Computed values

Ti₆NO (space group R-3), neutral V_N defect, supercell size: 32 atoms, reference: pure elements / PET-OMat-S (machine-learned potential) / formation energy: 4.0 eV
Na₂TlPO₄ (space group I-42m) / HSE06+BSE / binding energy of the lowest direct exciton: 0.717 eV / energy of the lowest bright exciton: 4.056 eV / refractive index at 589 nm with excitons: 2.023